Simulation summary

* caesium hexachlororuthenate(IV) (Fm-3m): HSE06 theoretical energy separation between the highest filled and lowest empty states 1.838 eV, largest local magnetic moment (spin contribution) 1.459 μ_B
* monoclinic magnesium wolframate, Br_O defect (next to 1 W), 1-in-16 replacement: r2SCAN+D3(BJ) net μ_spin per cell 1 μ_B
* TaNbWSi6(1 0 0) surface (Fmm2), 9.2 Å thin film: r²SCAN specific surface energy 2.16 J/m^2
* Nb2Ru2Au (P4/mbm): r²SCAN cell parameter a 7.355 angstrom, c 3.045 angstrom
* In5Ge, (010) film, about 8 Å thick: PBEsol N(E) within ~0.2 eV of EF 0.474 states/eV per atom
* KGeF3 (P2_1/m): SevenNet-l3i5+D3(BJ) (machine-learned potential) (remark: without LO-TO splitting) maximum zone-center phonon frequency (no LO-TO splitting) 450 cm-1
* Ag2CuVTe4 (P-42m): LDA average volume per atom 27.0 Å³/atom
* CuGaBr4 (C2): GW (G₀W₀@HSE06) theoretical energy band gap 4.15 eV
* CdSn4Te5(1 1 0) surface (I4), 20.9 Å thin film: r2SCAN+SOC E_vac − EF 4.35 eV
* MgTa2N4 (Cmcm), S_N defect (next to 2 Mg and 2 Ta), 1-in-24 replacement: r²SCAN theoretical largest eigenvalue gap in the neighborhood of the Fermi level 0.714 eV, theoretical energy separation between the highest filled and lowest empty states 0.000 eV
* K2CuVS4(1 0 0) surface (Fddd), 4.0 Å thin film: PBEsol IP 3.78 eV
* In4P3Sb (P1): HISS theoretical largest eigenvalue gap in the neighborhood of the Fermi level 0.892 eV, theoretical energy separation between the highest filled and lowest empty states 0.892 eV